First-principles data

Compound & Symmetry & Case & Theory & Remark & Result \\
\hline
hexagonal Ba5As3 & P63/mcm & - & r²SCAN & - & density of states within about 0.4 eV of the Fermi level 0.343 states/eV per atom \\
tetragonal Y2Co5Sb2 & P4/mmm & - & r²SCAN & - & theoretical band gap 0.00 eV \\
orthorhombic ordered W0.75Mo0.25O3 & Pmm2 & - & r²SCAN & - & longest distance from Mo to its first shell of neighbours 1.894 Å \\
monoclinic C2I4O2Pt2 & C2/c & -1.5% biaxial strain in the (001) plane & rVV10 & doubtful & hole mass (harmonic mean over directions) 1.955 m_e \\
tetragonal PbBi2Ta2O9 & I4/mmm & - & WC & - & hole mass (harmonic mean over directions) 0.844 m_e \\
NiPt2Cu3 & Pmmm & - & HSEsol & - & theoretical band gap 0.00 eV \\
trigonal ordered Ba1.5Sr0.5GeO3 & P-3m1 & - & GGA-PBEsol & - & bulk modulus 68 GPa \\
tetragonal RuNiSi & P4/nmm & on the lattice of PtNiSi & r²SCAN & - & elastic constant C13 150.4 GPa; elastic constant C33 372.6 GPa; elastic constant C44 105.2 GPa; largest spin moment on one atom 1.219 μB; Poisson's ratio (Hill average) 0.319 \\
hexagonal Gd2O3 & P-3m1 & +1% biaxial strain in the (10-10) plane & SOGGA11 & - & net moment 2.80 μB per atom \\
trigonal WMo2TiSe8 & P3m1 & - & BEEF-vdW & - & density of states within about 0.4 eV of the Fermi level 0.209 states/eV per atom \\
ErMoO4 & I41/amd & - & MACE-MPA-0 (machine-learned potential) & - & bulk modulus 123 GPa \\
monoclinic K2Li2HfTe4 & C2/m & - & HISS & - & theoretical band gap 1.38 eV \\